Computed values

At the DFT (r2SCAN) level, interstitial Ni in amorphous TiSi₂O₆ (charge +3, mean over cells' lowest sites) (remark: a learned potential made the glass; charge or spin leaves the guest in some cells; an electronic state is unsure) shows a q_Bader(Ni) of 1.41 e and a M_tot of 2 μ_B. At the r2SCAN on r2SCAN+rVV10 geometries level, a surface O atom (bonded to 2 Hf, and to Si of the adsorbate; 0.3 Å above the adsorbate-free surface's top heavy atom) beside reacted SiCl4 (split into Cl3Si (on Hf and O) and Cl (on Hf)) on clean m-HfO₂(001) (coverage 0.95 per nm²) (remark: the surface is metastable, as it has a lower form; includes a rearrangement of the slab; other products may be lower) shows a Bader effective charge of oxygen in the ground state of -1.51 e and a q_Bader(O) with the core hole (hole charge included) of -0.89 e. According to r2SCAN+rVV10 on rescaled rev-vdW-DF2 geometries, Rh_Si in tetragonal MoSi₂(110) (Mo/Si termination, site depth 2.3 Å) (remark: the same calculation in rev-vdW-DF2 missed its lab check on pure metals) has a Rh_Si defect formation energy with chemical potentials from solid Rh and solid Si of 2.29 eV and a segregation energy relative to the equivalent site 4.5 Å below the surface (negative if this site is favored) of -0.49 eV. According to r2SCAN on HSE06 geometries, the point defect Sb_N in aluminum nitride (AlN) (charge -1, spin 1/2, about Cs symmetry, nucleus: Al with 4 N at 1.90 to 1.94 Å, 3.24 Å from the atom with the most spin) has a ²⁷Al nuclear quadrupole coupling constant (NQCC) of 4.42 MHz and an atomic spin population (Voronoi partitioning) of 0.010 electrons. At the DFT (r2SCAN) level, an In atom (bonded to 5 O; 3.12 Å from the defect) at interstitial H (charge -1; as H on metal; nearest metals Ga at 1.6 Å, In at 2.9 Å, In at 3.1 Å, Zn at 3.2 Å and In at 3.3 Å) in amorphous phase of In-Ga-Zn-O with 10:1:1 cation stoichiometry (remark: not checked against measurements; a learned potential made the glass; the structure isn't a minimum in HSE06; usually not the lowest form at this charge; without the cell's charged background, about 0.2 eV higher per unit of positive charge; with the core hole its sign may differ) shows an initial-state In 1s core-level binding energy shift relative to the In average in the defect-free film of 0.08 eV and an initial-state In 1s core-level shift (CLS) from the same atom's binding energy in the pristine structure of 0.07 eV. At the hybrid DFT (HSE06) level, the point defect B_O in rhombohedral BaO₃Ti (with the pure elements as reservoirs) (remark: not checked against measurements) shows a ΔE_f(q = +4) with the Fermi energy at the VBM of -6.69 eV. According to RPBE, a lone Al adatom on 3% biaxially compressed Ta(110) (remark: not checked against measurements) has a hopping diffusion barrier E_hop along the lowest-barrier direction of 0.277 eV. According to DFT (r2SCAN), I bound to the Al vacancy in intermetallic PtAl₂ (Fm3̄m, #225) (I next to 4 Pt and 6 Al) has a ħω_min of the three I normal modes (frozen host) of 17 meV, an I LVM energy (middle of 3 modes, fixed host) of 17 meV and a highest of the three localised-mode energies of iodine (frozen host) of 17 meV. At the rev-vdW-DF2 level, the band of the antisymmetric N-H stretch of NH2 bonded to Si (one mode per cell) at the reacting site after the step N-H* + HfBr4 → N-HfBr3* + HBr on β-Si3N4(0001) with 6.0 NH2 and 6.0 NH per nm² (1.5 nm² cell) (remark: not checked against measurements; the product may have lower forms) shows an IR intensity per cell with the field normal to the surface of 1.4 km/mol. At the HSE06 on r2SCAN geometries level, an O atom (bonded to 1 In, 1 Ga and 1 Zn at 1.80 to 2.16 Å) in amorphous phase of In-Ga-Zn-O with 1:4:1 cation stoichiometry (defect-free, quenched sample 6) (remark: such values missed their lab check; a learned potential made the glass) shows a nuclear quadrupole coupling constant C_Q of ¹⁷O of 4.77 MHz. According to rev-vdW-DF2, the band of the O-H stretch of weakly hydrogen-bonded OH bonded to Si (the higher in wavenumber of 2 such; 2 modes per cell) at the reacting site before the step O-H* + SiH3(NiPr2) → O-SiH3* + HNiPr2 on SiO₂(101) (α-cristobalite, 4.9 single silanols/nm²) (1.6 nm² cell) (remark: such values missed their lab check in r2SCAN+rVV10) has a harmonic band position averaged over modes with intensities as weights of 3622 cm⁻¹. At the PBEsol on r2SCAN+rVV10 geometries level, an isolated slab with 6 metal-atom layers built from bulk ferroelectric Pca21 HfO₂ in the (100) orientation (polar axis c, 1×2 cell, bare, doped with 1 Mg for Hf and 1 O vacancy per 51 Å² cell, dopants in the outermost cation layer) (remark: the same calculation in r2SCAN+rVV10 missed its lab check; the doped film is only metastable; the doped film is only metastable with the dopants in the middle; includes a rearrangement of a face with the dopants in the middle) shows a segregation energy relative to the film centre, negative if favourable of -1.254 eV per Mg. At the DFT (r2SCAN) level, an extra Tl atom in amorphous Al2O3 (charge 0, mean over cells' lowest sites) (remark: not checked against measurements; a learned potential made the glass; charge or spin leaves the guest in some cells) shows a formation energy in the Tl-rich limit (bulk Tl reference) of 2.64 eV and a solution energy relative to a free Tl atom of 0.56 eV. At the DFT (r2SCAN) level, Ru (Fm3̄m, #225) (under a constant hydrostatic tension of 2 GPa, in tension along [100], other stresses relaxed, stress and strain counted from the hydrostatic state) (remark: past the first instability in r2SCAN) shows an interatomic distance for the most elongated Ru–Ru neighbor pair under 7.5% tensile strain of 2.758 angstrom, an interatomic distance for the most elongated Ru–Ru neighbor pair under 10% tensile strain of 2.786 angstrom, an interatomic distance for the most elongated Ru–Ru neighbor pair under 12.5% tensile strain of 2.816 angstrom, an interatomic distance for the most elongated Ru–Ru neighbor pair under 15% tensile strain of 2.847 angstrom, an interatomic distance for the most elongated Ru–Ru neighbor pair under 17.5% tensile strain of 2.878 angstrom and an interatomic distance for the most elongated Ru–Ru neighbor pair under 20% tensile strain of 2.909 angstrom. At the HSE06 on r2SCAN geometries level, an In atom (neighbours O at 2.04, 2.06, 2.11, 2.22 and 2.23 Å; nearest metal Ga at 3.09 Å; 3.73 Å from the defect) at an O vacancy with one H 2.9 Å away (charge 0; as H on metal; the missing O was bonded to 3 In and 1 Zn; the metals nearest to the vacant site are In at 2.1 Å, In at 2.2 Å, Zn at 2.3 Å, In at 2.3 Å and In at 3.6 Å) in amorphous phase of In-Ga-Zn-O with 4:1:1 cation stoichiometry (remark: not checked against measurements; a learned potential made the glass; it may ionize in a larger cell; this method's Ga and In couplings were 30 to 70% too small in two measured radicals; the isotropic part lacks core polarization; this form is never the stable one in HSE06) shows a ¹¹⁵In Fermi contact hyperfine coupling of 244 MHz, a principal ¹¹⁵In hyperfine coupling constant of least magnitude of 238 MHz, a ¹¹⁵In HFCC (intermediate-magnitude principal component) of 238 MHz and a ¹¹⁵In hyperfine interaction along the principal axis of strongest coupling of 256 MHz. At the HSE06 on r2SCAN+rVV10 geometries level, Ga/Gd co-doped zinc-blende AlN (16.7% Ga and 16.7% Gd, as fractions of cation sites) (stress-free, one quasi-random Al32Ga8Gd8N48 cell) (remark: this method missed its lab check; 4f levels left out) shows a calculated energy band gap (counting any defect levels) of 3.95 eV. According to hybrid DFT (HSE06), a Ge vacancy near the interface of HfO₂/SiO₂ on Si₀.₇₅Ge₀.₂₅(001) pseudomorphically strained to Si (3.1 Å into the Si0.75Ge0.25 from interface 4, the lower (001) face of Si0.75Ge0.25 against SiO2, at a site bonded to 2 Ge + 2 Si) (remark: one site in one model; this method missed its lab check) has an a_iso (73Ge, atom with the most spin, q = -1) of -156.8 MHz. According to r2SCAN+rVV10 with HSE06 band edges, the point defect Oᵢ in ordered AlSb₀.₇₅As₀.₂₅ (P4̄3m, #215) (an ordered alloy) (remark: a lower state may be missing) has a maximum stable charge state, q_max of 1 e and a lowest stable defect charge state of -2 e. According to HSE06 on r2SCAN geometries, a Ga atom (bonded to 5 O; 3.24 Å from the defect) at an O vacancy with one H 2.4 Å away (charge -1; as H on metal; the missing O was bonded to 4 Ga; the metals nearest to the vacant site are Ga at 1.2 Å, Ga at 1.5 Å, Ga at 3.2 Å, Ga at 3.4 Å and Ga at 3.4 Å) in amorphous Ga₂O₃ (remark: such values missed their lab check; a learned potential made the glass; metals trap two of the electrons) has a gallium-71 quadrupolar coupling C_Q of 19.3 MHz. At the optB88-vdW//rev-vdW-DF2 level, the reaction Ir(C2H4)2(acac)* → Ir(CH3C(O)CC(CH3)O)(C2H4)2* + H* on Ir(111) precovered with 2.5 acac per nm² (1.61 nm² cell, acac: acetylacetonate) (remark: the same calculation in rev-vdW-DF2 missed its lab check on clean surfaces' barriers; the barrier may be far too high, as the path may not begin at the reactant's lowest pose; any barrier to entering the layer is left out) shows a transition-state energy relative to the gas-phase reactant of 0.28 eV. According to r2SCAN ΔSCF on r2SCAN+rVV10 geometries, a C atom (bonded to 2 H, N and C) of intact adsorbed BuNH2 on bare (0001)-oriented cobalt surface (coverage 1.19 per nm²) (remark: its lab check passed, but had no case like this; the hole is probably overscreened in this small cell) has a C 1s binding energy (referenced to the Fermi level, calibrated to one measured line) of 285.92 eV. According to ωB97M-V/SMD//B3LYP-D4, the aqueous reaction HF + H5FO9Si6 (SMILES F[Si]12O[SiH]3O[SiH]4O[SiH](O3)O[SiH](O[SiH](O4)O1)O2) → H6F2O9Si6 (SMILES O[SiH]1O[SiH]2O[SiH](O1)O[SiH]1O[SiH](O2)O[Si](F)(F)O1) (undissociated molecules at 1 mol/L in pure water, no explicit solvent) (remark: checked against only a few measurements; the continuum hydrates HF too weakly) has a ΔG_rxn at 25 °C of -12.4 kJ/mol and a reaction electronic energy of -41.8 kJ/mol. According to DFT (r2SCAN), Na on Al's site in InAl3As4 (P-43m) (an ordered alloy) has a d_NN(Na–As) at q = -1 of 2.68 angstrom, a magnitude of the Na displacement from its lattice site for defect charge -1 of 0.27 angstrom, a d_NN(Na–As) at q = -2 of 2.66 angstrom and a magnitude of the Na displacement from its lattice site for defect charge -2 of 0.03 angstrom. According to binary-encounter-Bethe (BEB) theory on Hartree-Fock orbitals with an ωB97M-V threshold, gaseous PdMe2(PMe3) (name: dimethyl(trimethylphosphine)palladium) (remark: not checked against measurements) has a total electron-impact ionization cross section at 50 eV of 23.0 Å², a total electron-impact ionization cross section at 70 eV of 24.2 Å², a total electron-impact ionization cross section at 100 eV of 23.6 Å², a total electron-impact ionization cross section at 200 eV of 18.8 Å², a total electron-impact ionization cross section at 500 eV of 11.1 Å² and a total electron-impact ionization cross section at 1000 eV of 6.72 Å².